Simulation summary

Compound; Symmetry; Method; Formation energy [eV atom⁻¹]; measured
CoAu2Mo2Te5; R-3m, No. 166; r2SCAN+rVV10; 0.14; -
YTi4N5; P1, No. 1; DFT-r2SCAN; -1.86; -
Tl2MoSe4; P21/c, No. 14; DFT-r2SCAN; -0.49; -
Sn2(PO4)F; P-1, No. 2; r2SCAN+rVV10; -2.10; -
BaSr3Pt5; Pbcm; DFT-r2SCAN; -0.91; -
Co3MoN4; R3m, No. 160; DFT-r2SCAN; -0.04; -
NiHfS3; Pnma; r2SCAN+rVV10; -1.25; -
BiTi2O6; C2/c, No. 15; r2SCAN+rVV10; -2.62; -
Y2MgO4; P-3m1; DFT-r2SCAN; -3.53; -
magnesium sulfide (MgS); I4cm, No. 108; DFT-r2SCAN; -1.57; MgS (Fm-3m): formation enthalpy = -346 kJ/mol (298.15 K)
InZrSbO6; P321, No. 150; r2SCAN+rVV10; -2.44; -
In3P2; P3m1; r2SCAN+rVV10; -0.23; -
TaVSbTe6; P1, No. 1; r2SCAN+rVV10; -0.32; -
As2TeS2; C2/c, No. 15; optB86b-vdW; -0.01; -
Cr6Ga2GeCN2; Cmcm; DFT-r2SCAN; -0.33; -
phosphorus triiodide (PI3); P63, No. 173; r2SCAN+rVV10; -0.05; formation enthalpy = -10.9 kcal/mol (hexagonal, 298 K)